Task: estimate the HSE06+D3(BJ)//r2SCAN+rVV10 result for a single Fe adatom on α-cristobalite SiO2(101) with 4.9 single silanols per nm² (unreacted with the surface) (remark: the same calculation in r2SCAN+rVV10 missed its lab check).
Answer: energy required to remove the adatom from the surface to vacuum as a free atom 0.57 eV

Q: What does rev-vdW-DF2 give for atomic Fe on a single PtSe2 sheet (1T polytype, isolated adatom) (unreacted with the surface) (remark: the same calculation in r2SCAN+rVV10 missed its lab check; rests on an intact structure that is metastable against reacting with the surface)?
A: The energy required to remove the adatom from the surface to vacuum as a free atom is 2.34 eV.

Task: estimate the RPBE result for a single Pt adatom on θ-TaN(0001), with a full layer of NH in the places of the next N (unreacted with the surface) (remark: the same calculation in r2SCAN+rVV10 missed its lab check; another search's cluster is lower in this method; an idealized termination).
Answer: energy required to remove the adatom from the surface to vacuum as a free atom 1.16 eV